{"compound": "(100)-oriented Ge9C surface", "space_group": "Imm2", "system": "7.7 Å film", "method": "vdW-DF2", "electron affinity [eV]": 4.75}
{"compound": "(11-20)-oriented Al4P2AsSb surface", "space_group": "P3m1", "system": "6.0 Å film", "method": "HSE", "electron affinity [eV]": 4.29}
{"compound": "HPbOI", "system": "P(O) in a sheet, 16.7% P", "method": "HSE", "electron affinity [eV]": 5.02}
{"compound": "(010)-oriented Cs2TlAs surface", "space_group": "Amm2", "system": "8.4 Å film", "method": "GGA-PBEsol", "electron affinity [eV]": 2.43}